Sc2Zr2Ti3MnP4 in Cmm2 / PBEsol+DMFT / largest paramagnetic-state d-shell local moment at long times 1.575 μB / max. instantaneous d moment 2.472 μB / quasiparticle mass renormalisation 1.691
Sc5RuAu4 in P4/mmm, substitutional Lu impurity at the Sc site (LuSc) (site 1 of 3), 20% Lu doping / PBEsol+DMFT / largest paramagnetic-state d-shell local moment at long times 0.041 μB / max. instantaneous d moment 1.439 μB
MgTi2Nb in P4/mmm, substitutional Zr impurity at the Ti site (ZrTi), sublattice concentration 1/16 / PBEsol+DMFT / largest paramagnetic-state d-shell local moment at long times 0.243 μB / max. instantaneous d moment 1.766 μB
PdNi4, thin (100)-oriented layer, parent-cubic {211} orientation, thickness of about 7 Å, with replacement of the outermost nickel by platinum / PBEsol+DMFT / largest paramagnetic-state d-shell local moment at long times 0.532 μB / max. instantaneous d moment 1.058 μB / quasiparticle mass renormalisation 2.415
FeAl2 in Fd-3m, substitutional Ga impurity at the Al site (GaAl) (14-fold site), sublattice concentration 1/16 / PBEsol+DMFT / largest paramagnetic-state d-shell local moment at long times 0.357 μB / max. instantaneous d moment 1.699 μB
Sr2MnTe2F2 in P-4m2, substitutional Cr impurity at the Mn site (CrMn), sublattice concentration 1/4 / PBEsol+DMFT / largest paramagnetic-state d-shell local moment at long times 4.780 μB / max. instantaneous d moment 4.805 μB
NbCo2Ni in R-3m, (0001) face, 12.3 Å thick film / PBEsol+DMFT / largest paramagnetic-state d-shell local moment at long times 0.488 μB / max. instantaneous d moment 1.777 μB / quasiparticle mass renormalisation 1.687
eta-carbide-type Ti4Ni2O / PBEsol+DMFT / largest paramagnetic-state d-shell local moment at long times 0.356 μB / max. instantaneous d moment 1.658 μB
Mn2TiS4 in Cm, (010) surface, 4.8 Å film / PBEsol+DMFT / largest paramagnetic-state d-shell local moment at long times 3.177 μB / max. instantaneous d moment 3.420 μB
CrCoAl5 in P4/mmm, neutral missing Al atom (VAl) (12-fold site), 28-site supercell / PBEsol+DMFT / largest paramagnetic-state d-shell local moment at long times 2.225 μB / max. instantaneous d moment 2.867 μB
Mg2NbAs3 in Cmc2_1 / PBEsol+DMFT / largest paramagnetic-state d-shell local moment at long times 0.060 μB / max. instantaneous d moment 1.721 μB / quasiparticle mass renormalisation 1.069
Cu2InMnSe4 in I-42m / PBEsol+DMFT / largest paramagnetic-state d-shell local moment at long times 4.198 μB / max. instantaneous d moment 4.280 μB
MoVS3Te in P3m1 / PBEsol+DMFT / largest paramagnetic-state d-shell local moment at long times 0.767 μB / max. instantaneous d moment 1.977 μB
TaMnRuGa in F-43m / PBEsol+DMFT / largest paramagnetic-state d-shell local moment at long times 1.097 μB / max. instantaneous d moment 2.159 μB
VFe4Al3 in P4/mmm, substitutional Sn impurity at the Al site (Sn(Al)) (site 2 of 2), sublattice concentration 1/12 / PBEsol+DMFT / largest paramagnetic-state d-shell local moment at long times 0.548 μB / max. instantaneous d moment 1.794 μB
Hf2Zr2VN5 in R-3m, substitutional B impurity at the N site (B(N)) (next to 3 Hf and 3 Zr), sublattice concentration 1/20 / PBEsol+DMFT / largest paramagnetic-state d-shell local moment at long times 2.312 μB / max. instantaneous d moment 2.637 μB
MnPdTe4 in C2/m / PBEsol+DMFT / largest paramagnetic-state d-shell local moment at long times 2.941 μB / max. instantaneous d moment 3.207 μB
Y4Ru2Ag in R-3m / PBEsol+DMFT / largest paramagnetic-state d-shell local moment at long times 0.039 μB / max. instantaneous d moment 1.448 μB / quasiparticle mass renormalisation 1.029
Ba2AlNbO6 in P4/mmm, neutral Al interstitial, 30-atom cell / PBEsol+DMFT / largest paramagnetic-state d-shell local moment at long times 0.534 μB / max. instantaneous d moment 1.529 μB
VCoAs in Pnma, Hf substituting for V, 1 in 8 / PBEsol+DMFT / largest paramagnetic-state d-shell local moment at long times 0.844 μB / max. instantaneous d moment 2.058 μB
orthorhombic SiS2, substitutional Rh impurity at the Si site (RhSi), 6.25% Rh doping / PBEsol+DMFT / largest paramagnetic-state d-shell local moment at long times 0.630 μB / max. instantaneous d moment 1.339 μB
FeRh4 in I4/mmm, (0 0 1) face, 9.2 Å thick film / PBEsol+DMFT (remark: not the ground state) / largest paramagnetic-state d-shell local moment at long times 2.307 μB / max. instantaneous d moment 2.675 μB
NbMoAlC in P6_3mc / PBEsol+DMFT / largest paramagnetic-state d-shell local moment at long times 0.079 μB / max. instantaneous d moment 1.745 μB
NaLiNiO2 in P3m1 / PBEsol+DMFT / largest paramagnetic-state d-shell local moment at long times 1.886 μB / max. instantaneous d moment 1.918 μB
TaTi2O6 in P-31m, (11-20) face, 5.0 Å thick film / PBEsol+DMFT / largest paramagnetic-state d-shell local moment at long times 0.405 μB / max. instantaneous d moment 1.264 μB / quasiparticle mass renormalisation 1.822
BiMnO3 in Pnma, (100) surface, 5.6 Å film / PBEsol+DMFT / largest paramagnetic-state d-shell local moment at long times 3.891 μB / max. instantaneous d moment 3.975 μB
FeIr3 in Pm-3m / PBEsol+DMFT / largest paramagnetic-state d-shell local moment at long times 1.159 μB / max. instantaneous d moment 2.174 μB
La2Rh2Bi in P4/mbm / PBEsol+DMFT / largest paramagnetic-state d-shell local moment at long times 0.035 μB / max. instantaneous d moment 1.156 μB / quasiparticle mass renormalisation 1.063
MgMnAu2 in P4/mmm / PBEsol+DMFT / largest paramagnetic-state d-shell local moment at long times 3.766 μB / max. instantaneous d moment 3.855 μB
RbCrSe2 in P-3m1 / PBEsol+DMFT / largest paramagnetic-state d-shell local moment at long times 3.307 μB / max. instantaneous d moment 3.494 μB
YCoSi in P4/nmm / PBEsol+DMFT / largest paramagnetic-state d-shell local moment at long times 0.157 μB / max. instantaneous d moment 1.392 μB / quasiparticle mass renormalisation 1.167
Fe8Pt in I4/mmm, (100) surface, 12.8 Å film / PBEsol+DMFT / largest paramagnetic-state d-shell local moment at long times 2.721 μB / max. instantaneous d moment 2.883 μB